First-principles data

Within r²SCAN, the 24 In atoms in amorphous InGaZnO4 of low density (5.53 g/cm³) (defect-free, quenched sample 6) (remark: such values missed their lab check, which had only other elements; a learned potential made the glass) is found to have a mean size of the quadrupole coupling C_Q of ¹¹⁵In (over all) of 197 MHz, a mean size of the quadrupole coupling C_Q of ¹¹⁵In (over the 3 bonded to 4 O) of 167 MHz, a mean size of the quadrupole coupling C_Q of ¹¹⁵In (over the 11 bonded to 5 O) of 209 MHz and a mean size of the quadrupole coupling C_Q of ¹¹⁵In (over the 10 bonded to 6 O) of 194 MHz.